ScMgRu (Cmcm, no. 63) by r2SCAN meta-GGA => absolute value of the nuclear quadrupole coupling constant of magnesium 4.46 MHz, highest Mg NQR frequency 1.19 MHz, EFG tensor eigenvalue V<sub>zz</sub> for Ru 5.64 ×10²¹ V/m², asymmetry parameter η of the Ru EFG tensor 0.46, absolute value of the nuclear quadrupole coupling constant of ruthenium 62.7 MHz, highest Ru NQR frequency 18.1 MHz
C<sub>12</sub>H<sub>11</sub>NO<sub>6</sub> (P-1, no. 2) by HSE06 hybrid DFT => calculated VBM–CBM gap 3.2 eV
ScZr<sub>4</sub>N<sub>4</sub> (I4/m, no. 87) by r2SCAN meta-GGA => EFG tensor eigenvalue V<sub>zz</sub> for Sc 3.67 ×10²¹ V/m², asymmetry parameter η of the Sc EFG tensor 0.00, absolute value of the nuclear quadrupole coupling constant of scandium 19.5 MHz, highest Sc NQR frequency 4.19 MHz, EFG tensor eigenvalue V<sub>zz</sub> for Zr 1.84 ×10²¹ V/m², asymmetry parameter η of the Zr EFG tensor 0.00
CsKC<sub>4</sub>N<sub>6</sub> (C2/c, no. 15) by r2SCAN shifted to the HSE06 gap => direct-transition absorption onset at α = 1 × 10⁴ cm⁻¹ 6.19 eV, calculated absorption onset energy minus bandgap 0.57 eV, direct-transition absorption onset at α = 10 × 10⁴ cm⁻¹ 6.49 eV, α<sub>direct</sub> at λ = 589 nm 0.00 per μm, ideal solar cell efficiency for a 0.5 μm thick absorber with direct absorption only 0.0 %
Na<sub>2</sub>(OH)F (P2<sub>1</sub>/m, no. 11) by r2SCAN+rVV10 => splitting of the top two valence bands 0.03 eV
LaRu<sub>2</sub>Sn<sub>2</sub> (I4/mmm, no. 139) by r2SCAN meta-GGA => shear modulus 39.3 GPa, Young's modulus (Y) 105 GPa, Poisson's ratio 0.34, density 8.61 g/cm³, bulk modulus −V(∂P/∂V) 110 GPa, elastic anisotropy (universal index) 0.38
C<sub>16</sub>H<sub>16</sub>N<sub>4</sub>OS (P-1, no. 2) by r2SCAN+rVV10 => shortest H–N distance 1.01 Å, shortest C–H distance 1.08 Å, shortest C–N distance 1.29 Å, shortest C–O distance 1.36 Å, C–C nearest-neighbor distance 1.38 Å, shortest C–S distance 1.68 Å
Mg<sub>3</sub>NiRh<sub>2</sub>Sn<sub>3</sub> (P-62m, no. 189) by r2SCAN meta-GGA => shortest Ni–Sn distance 2.63 Å, shortest Rh–Sn distance 2.72 Å, shortest Mg–Rh distance 2.83 Å
ErSi<sub>2</sub> (Cmcm, no. 63) by r2SCAN meta-GGA => Si–Si nearest-neighbor distance 2.33 Å, shortest Er–Si distance 2.88 Å
VSb<sub>3</sub>(PO<sub>4</sub>)<sub>6</sub> (P1, no. 1) by r2SCAN+U => electron effective mass for density of states calculations 0.74 mₑ, effective density of states for electrons at T = 300 K 1.6e+19 per cm³, energy difference from the first conduction band to the next with the same spin 0.26 eV, exchange splitting between the conduction band minima of the two spin channels 0.00 eV, valence-band density-of-states effective mass 16 mₑ, valence-band effective DOS at 300 K 1.5e+21 per cm³
Ca<sub>2</sub>TiIr<sub>4</sub>Si<sub>3</sub> (P-4m2, no. 115) by r2SCAN meta-GGA => mean interband ε″ (800–2500 nm) 24
CsTlI4 (P21/c) by r2SCAN+rVV10 => 5p orbital population per Cs atom (occupied states) 6.0, Cs 5p-band center vs. VBM (occupied states) -7.56 eV, 6s orbital population per Tl atom (occupied states) 1.3, Tl 6s-band center vs. VBM (occupied states) -6.19 eV, 6p orbital population per Tl atom (occupied states) 1.6, 5p orbital population per I atom (occupied states) 5.3
HfNi4Al8 (I4/mmm) by r2SCAN meta-GGA => imaginary part of the interband dielectric function at 3 eV 14, imaginary part of the interband dielectric function at 5 eV 13
Na<sub>3</sub>MoF<sub>6</sub> (P2<sub>1</sub>/c, no. 14) by r2SCAN+U => calculated smallest direct gap 4.41 eV
NbFeRuPt (Pmmm, no. 47) by r2SCAN meta-GGA => shear modulus 111 GPa, Young's modulus (Y) 289 GPa, Poisson's ratio 0.30, density 12.7 g/cm³, bulk modulus −V(∂P/∂V) 236 GPa, elastic anisotropy (universal index) 0.55
TlAlBr4 (P2/c) by r2SCAN+rVV10 => electron effective mass for density of states calculations 2.1 mₑ, effective density of states for electrons at T = 300 K 7.5e+19 per cm³, gap to the next-higher conduction band 0.00 eV, effective hole mass 3.6 mₑ, valence-band density-of-states effective mass 3.7 mₑ, valence-band effective DOS at 300 K 1.8e+20 per cm³
Rb2Pt3NpO12 (R-3m) by r2SCAN meta-GGA => N(E<sub>F</sub>) with SOC 0.18 per eV per atom
NiPd<sub>2</sub>Ag (P4/mmm, no. 123) by r2SCAN meta-GGA => mean atomic volume 14 A^3/atom
SrCu<sub>3</sub> (R-3m, no. 166) by r2SCAN meta-GGA => Cu–Cu nearest-neighbor distance 2.44 Å, shortest Sr–Cu distance 2.97 Å
Sc<sub>8</sub>FeSn<sub>2</sub> (Immm, no. 71) by r2SCAN meta-GGA => local magnetic moment on Fe -1.27 Bohr magnetons, local magnetic moment on Sn -0.08 Bohr magnetons
Bi<sub>3</sub>Ga<sub>5</sub>O<sub>12</sub> (Ia-3d, no. 230) by r2SCAN meta-GGA => mean Bi Bader volume 16.5 Å3, mean Ga Bader volume 8.2 Å3, mean O Bader volume 13.0 Å3
Cu2Au3Al2 (C2/m) by r2SCAN meta-GGA => absolute value of the nuclear quadrupole coupling constant of aluminum 2.20 MHz, highest Al NQR frequency 0.652 MHz
KUI6 (C2/m) by HSE06 hybrid DFT => calculated smallest direct gap 1.73 eV
LiBiSnTe<sub>3</sub> (P3m1, no. 156) by r2SCAN+rVV10 => calculated VBM–CBM gap 0.7 eV
LiSrAlF<sub>6</sub> (LiSAF) by r2SCAN meta-GGA => electron effective mass in the ab plane 0.59 mₑ, electron effective mass m<sub>e</sub>* along the c direction 0.60 mₑ
Na<sub>3</sub>Nd<sub>2</sub>TbS<sub>6</sub> (C2/m, no. 12) by r2SCAN shifted to the HSE06 gap => refractive index n for 589 nm light polarised normal to (001) 2.25, RI at 589 nm (along a) 2.40, refractive index at 589 nm for light polarized along b 2.40
PuZrF<sub>6</sub> (Fm-3m, no. 225) by r2SCAN meta-GGA => mean atomic volume 22 A^3/atom
ScZr<sub>2</sub>Ru (P4mm, no. 99) by r2SCAN meta-GGA => DOS(E<sub>F</sub>) 0.70 per eV per atom
η-Mo<sub>3</sub>Fe<sub>3</sub>N (Fd-3m, no. 227) by r2SCAN meta-GGA => calculated VBM–CBM gap 0.0 eV
Sr<sub>2</sub>RhPdGa<sub>4</sub> (Amm2, no. 38) by r2SCAN meta-GGA => hyperbolic bandwidth 0.00 eV, mean interband ε″ (800–2500 nm) 34
Ba2ZnTe2F2 (P-4m2) by r2SCAN+rVV10 shifted to the HSE06 gap => n<sub>⊥c</sub> (λ = 589 nm) 2.54, refractive index along the c axis at 589 nm 2.37
Sc4Pd2Pt3 (C2/m) by r2SCAN meta-GGA => shortest Sc–Pt distance 2.67 Å, shortest Sc–Pd distance 2.74 Å